First-principles data

transition-state theory on optB88-vdW//r2SCAN+rVV10 run on clean Ru(0001), reaction AlMe3 → C3H8Al* + H* (by C-H scission; AlMe3 = trimethylaluminium) at a full inhibitor layer of bis(dimethylamino)dimethylsilane (bound by SiMe2(NMe2)2 → SiC6H17N2* + ½ H2; 1.9 per nm²), 1.57 nm² cell, gas at 10 Pa (remark: not checked against measurements; an unconfirmed saddle; other bonds change too; the inhibitors move aside, over an unknown barrier; with estimated vibrations) finished: Arrhenius activation energy Ea with the adsorbed state as initial state, T = 250 °C = 0.73 eV, log10[k(250 °C)/s⁻¹] for the adsorbed precursor state reacting = 6.1, log kb (base 10, backward reaction, s⁻¹) at 250 °C = 6.6, log10 of the fraction of impinging molecules that react at 250 °C = -1.8
transition-state theory on optB88-vdW//r2SCAN+rVV10 run on amorphous HfO₂ surface with an OH density of 6.7 nm⁻², reaction O-[C5H13O2Si]* + Hf(OtBu)4 → O-Hf(OtBu)3* + [C5H13O2Si]OtBu* (Hf(OtBu)4 = tetrakis(tert-butoxo)hafnium) at a full inhibitor layer of trimethoxy(propyl)silane (bound by Si(nPr)(OMe)3 + H* → SiC5H13O2* + CH4O; 2.5 per nm²), 1.19 nm² cell, gas at 10 Pa (remark: not checked against measurements; a higher saddle may lie on the way; an unconfirmed saddle; crowded by its periodic images; one patch of a glass that a learned potential made; with estimated vibrations) finished: Arrhenius activation energy Ea with the adsorbed state as initial state, T = 250 °C = 3.13 eV, log10[k(250 °C)/s⁻¹] for the adsorbed precursor state reacting = -21.4, log10 of the one-way (forward) rate per site in s⁻¹ at 250 °C, with no reverse reaction = -27.0
transition-state theory on optB88-vdW//r2SCAN+rVV10 run on amorphous SiO₂ surface with an OH density of 4.1 nm⁻², reaction [C8H11O2Si]* + Ru(tmm)(CO)3 → [C8H11O2Si]Ru(tmm)(CO)2* + CO (Ru(tmm)(CO)3 = tricarbonyl(trimethylenemethane)ruthenium) at a full inhibitor layer of trimethoxy(phenyl)silane (bound by SiPh(OMe)3 + H* → SiC8H11O2* + CH4O; 2.1 per nm²), 1.45 nm² cell, gas at 10 Pa (remark: not checked against measurements; an unconfirmed saddle; one patch of a glass that a learned potential made; the slab has a lower form; with estimated vibrations) finished: Arrhenius activation energy Ea with the adsorbed state as initial state, T = 250 °C = 1.67 eV, log10[k(250 °C)/s⁻¹] for the adsorbed precursor state reacting = -4.2, log kb (base 10, backward reaction, s⁻¹) at 250 °C = 10.5, log10 of the fraction of impinging molecules that react at 250 °C = -14.7
transition-state theory on r2SCAN+rVV10 run on amorphous Al2O3 with 7.2 OH per nm², reaction [C6H5S]* + MoCl5 → Cl* + [C6H5S]MoCl4 at a full inhibitor layer of benzenethiol (bound by PhSH + OH* → C6H5S* + H2O; 2.7 per nm²), 1.11 nm² cell, gas at 10 Pa (remark: not checked against measurements; a higher saddle may lie on the way; a lower path may exist; from a constrained structure, not a true saddle; one patch of a glass that a learned potential made; the slab has a lower form; the top may be a constrained point on the way into the layer; with estimated vibrations) finished: Arrhenius activation energy Ea with the adsorbed state as initial state, T = 400 °C = 1.07 eV, log10 of the forward prefactor in s⁻¹ at 400 °C, with the adsorbed state as the initial state = 15.0, log10[k(400 °C)/s⁻¹] for the adsorbed precursor state reacting = 7.0, log10 of the fraction of impinging molecules that react at 400 °C = -0.7
transition-state theory on r2SCAN+rVV10 run on non-crystalline Si₃N₄ with 4.3 surface NH₂ and 4.3 surface NH per square nanometer, reaction N-H* + Hf(NMe2)4 → N-Hf(NMe2)3* + HNMe2 (Hf(NMe2)4 = tetrakis(dimethylamido)hafnium) at a full inhibitor layer of CF3COOH (bound by CF3COOH + NH2* → C2O2F3* + NH3; 3.4 per nm²), 1.16 nm² cell, gas at 10 Pa (remark: not checked against measurements; its edge-sharing tetrahedra may be unusually reactive; one patch of a glass that a learned potential made; the slab has a lower form; with estimated vibrations) finished: Arrhenius activation energy Ea with the adsorbed state as initial state, T = 250 °C = 1.39 eV, log10 of the forward prefactor in s⁻¹ at 250 °C, with the adsorbed state as the initial state = 9.2, log10[k(250 °C)/s⁻¹] for the adsorbed precursor state reacting = -4.1, log kb (base 10, backward reaction, s⁻¹) at 250 °C = 11.7, log10 of the fraction of impinging molecules that react at 250 °C = -15.9
transition-state theory on optB88-vdW//r2SCAN+rVV10 run on clean W(110), reaction Si2Cl6 → Si(SiCl3)Cl2* + Cl* at a full inhibitor layer of aniline (bound by aniline → C6H6N* + ½ H2; 2.0 per nm²), 1.48 nm² cell, gas at 10 Pa (remark: not checked against measurements; from a constrained structure, not a true saddle; other bonds change too; with estimated vibrations) finished: Arrhenius activation energy Ea with the adsorbed state as initial state, T = 400 °C = 0.18 eV, log10[k(400 °C)/s⁻¹] for the adsorbed precursor state reacting = 11.8, log kb (base 10, backward reaction, s⁻¹) at 400 °C = 12.7, log10 of the one-way (forward) rate per site in s⁻¹ at 400 °C, with no reverse reaction = 4.1
transition-state theory on r2SCAN+rVV10 run on clean Cu(111), reaction [C5H7O2]* + AlMe2(OiPr) → Me* + [C5H7O2]AlMe(OiPr)* (AlMe2(OiPr) = isopropoxodimethylaluminium) at a full inhibitor layer of acetylacetone (enol) (bound by Hacac → C5H7O2* + ½ H2; 2.7 per nm²), 1.48 nm² cell, gas at 10 Pa (remark: not checked against measurements; from a constrained structure, not a true saddle; with estimated vibrations) finished: Arrhenius activation energy Ea with the adsorbed state as initial state, T = 250 °C = 0.19 eV, log10 of the forward prefactor in s⁻¹ at 250 °C, with the adsorbed state as the initial state = 13.1, log10[k(250 °C)/s⁻¹] for the adsorbed precursor state reacting = 11.2, log10 of the fraction of impinging molecules that react at 250 °C = 0.0
transition-state theory on r2SCAN+rVV10 run on clean TiN(100), reaction [C4H9S]* + Ru(PhEt)(Et-chd) → [C4H9S]Ru(PhEt)* + Et-chd (Ru(PhEt)(Et-chd) = (1-ethyl-1,4-cyclohexadiene)(ethylbenzene)ruthenium) at a full inhibitor layer of butanethiol (bound by BuSH → C4H9S* + ½ H2; 5.6 per nm²), less one molecule per cell,, 1.78 nm² cell, gas at 10 Pa (remark: not checked against measurements; from a constrained structure, not a true saddle; its electronic state is in doubt; the reference layer relaxed to a lower form; with estimated vibrations) finished: Arrhenius activation energy Ea with the adsorbed state as initial state, T = 250 °C = 4.19 eV, log10 of the forward prefactor in s⁻¹ at 250 °C, with the adsorbed state as the initial state = 13.9, log10[k(250 °C)/s⁻¹] for the adsorbed precursor state reacting = -26.4, log10 of the fraction of impinging molecules that react at 250 °C = -40.6